Computed values

At the rev-vdW-DF2 level, the BH2Cl adsorbate on Mo(110) (remark: this method missed its lab check) shows an E_ads (negative if bound) of -2.73 eV and a formation energy (gas-phase references: BH3, HCl, H2) of -3.69 eV.
At the PBEsol on HSE06 geometries level, a H interstitial (H_i) in 3C-silicon carbide (3C polytype, charge 0, spin 1/2, about Cs symmetry, nucleus: H with 1 C at 1.08 Å and 1 Si at 1.66 Å, part of the defect, 1.66 Å from the atom with the most spin) (remark: this charge is never the stable one; the cell is far too small for this state) shows an isotropic hyperfine constant a of the ¹H nucleus of -2.00 MHz, a ¹H dipolar hyperfine coupling T (A∥ = a_iso + 2T) of 3.04 MHz and a N↑ − N↓ in the atom's Voronoi cell of 0.013 electrons.
At the r²SCAN level, wz-Al0.75Sc0.25N with Ti and compensating vacancies on 12.5% and 4.17% of the cation lattice sites, respectively (cell and ions relaxed to zero stress, one Al28Sc12Ti6N48 SQS cell, single ferroelectric domain) (remark: not checked against measurements; functionals disagree widely) shows a piezoelectric stress coefficient e33 of 3.71 C/m².
According to ωB97X-D3(BJ), gaseous In(NH2) (name: amidoindium) has a vibrational wavenumber in the harmonic approximation (mode 1 out of 6, lowest first) of 272 cm-1, a vibrational wavenumber in the harmonic approximation (mode 2 out of 6, lowest first) of 467 cm-1, a vibrational wavenumber in the harmonic approximation (mode 3 out of 6, lowest first) of 545 cm-1, a vibrational wavenumber in the harmonic approximation (mode 4 out of 6, lowest first) of 1550 cm-1, a vibrational wavenumber in the harmonic approximation (mode 5 out of 6, lowest first) of 3559 cm-1 and a vibrational wavenumber in the harmonic approximation (mode 6 out of 6, lowest first) of 3657 cm-1.